With vdW-DF, we obtain for delta-TaN [Fm-3m, cubic] (remark: doubtful: it includes the strain energy of another functional's geometry) a formation energy of -0.97 eV/atom. As measured, TaN (hexagonal) has a formation enthalpy of -251 kJ/mol (298 K).